Simulation summary

crystal  space group  case  method  remark  result
In3Au2  -  slab model of the (0001) surface, about 13 Å thick, with Sn for the outermost In  HSE06  -  density of states within about 0.2 eV of the Fermi level 0.389 states/eV per atom
Ti9NbZn2  P4/mmm  neutral Ti vacancy (site 2 of 4), 24-atom cell  AM05  doubtful: the average over energy may be far from the value at the Fermi level itself, and can even change the other way  density of states within about 0.4 eV of the Fermi level 1.443 states/eV per atom
Zn6Te5S  P31m, no. 157  -  PET-OMAD-S (machine-learned potential)  -  formation energy -0.45 eV/atom
NiV2F12  P-1  sheet, 1 layer  r²SCAN+rVV10  -  cleavage energy 0.26 J/m2